According to r²SCAN, orthorhombic perovskite LaGaO3 has a static dielectric constant ε0 of 27.0. Experiment gives it a static permittivity of 25 (perovskite, 298 K).
According to r²SCAN, CaGa2TiO6 in R3 has a static dielectric constant ε0 of 18.0.
According to LDA, hexagonal NaYO2 in P63/mmc (+2% [11-20] uniaxial strain) has a static dielectric constant ε0 of 14.4.
According to PBEsol, orthorhombic LiZrNO in Pmmn (lattice parameters set to LiTiNO values) (remark: doubtful) has a static dielectric constant ε0 of 27.1.
According to PBEsol, BiSb3O8 in C2 (+3% biaxial strain in the (001) plane, other dimensions held) has a static dielectric constant ε0 of 24.5.
At the PBEsol level, monoclinic Fr2KIBr2 in C2/m shows a static dielectric constant ε0 of 6.3.
At the r²SCAN level, GaInP2 in C2/m (remark: doubtful) shows a static dielectric constant ε0 of 13.1.
At the PBEsol level, monoclinic BaSn2O3 in C2/c shows a static dielectric constant ε0 of 18.4.
At the r²SCAN level, Li2GeSiS4 in Fmm2 shows a static dielectric constant ε0 of 31.2.
According to r²SCAN, wurtzite GaN ((11-20) plane strained biaxially by +2%) has a static dielectric constant ε0 of 10.4. In the lab, unstrained GaN (hexagonal, P63mc) shows a static permittivity of 9 (298 K).
At the PBEsol level, rhombohedral Na2LiRhCl6 in R3 (-0.8% [0001] uniaxial strain) shows a static dielectric constant ε0 of 5.8.
According to r²SCAN+D4, hexagonal CsCaCO3F in P-6m2 (lattice parameters set to CsSrCO3F values) has a static dielectric constant ε0 of 24.8.
At the PBEsol level, rhombohedral Pb3Mg2S3Se2 in R3m (remark: doubtful) shows a static dielectric constant ε0 of 49.3.
According to r²SCAN, 10H-SiC in P3m1 ((10-10) plane strained biaxially by +1%) has a static dielectric constant ε0 of 10.0. Experiment gives unstrained SiC (phase not stated) a static permittivity of 10.03.
At the r²SCAN level, orthorhombic Sr2GeO4 in Ama2 shows a static dielectric constant ε0 of 12.7.
At the PBEsol level, tetragonal Ba3CaTe4 in P4/mmm shows a static dielectric constant ε0 of 16.7.
At the r²SCAN level, tetragonal Ba3SiO5 in I4/mcm shows a static dielectric constant ε0 of 22.8.
At the PBEsol level, tetragonal K2Ba2AsP in P-4m2 (remark: doubtful) shows a static dielectric constant ε0 of 10.6.
According to PBEsol, Sr2ScIn3O8 in Cm has a static dielectric constant ε0 of 20.0.
At the r²SCAN level, tetragonal MgZn4Se5 in I-4m2 ((001) plane strained biaxially by -4.5%) shows a static dielectric constant ε0 of 8.6.
At the PBEsol level, Rb4TeHI in I4mm shows a static dielectric constant ε0 of 8.9.
At the PBEsol level, tetragonal Li2Ca2AsP in P-4m2 shows a static dielectric constant ε0 of 10.5.
According to r²SCAN, BeTlAlSe4 in I-4 (remark: doubtful) has a static dielectric constant ε0 of 11.9.
According to r²SCAN, LaYTl2TeS3 in Pm has a static dielectric constant ε0 of 20.3.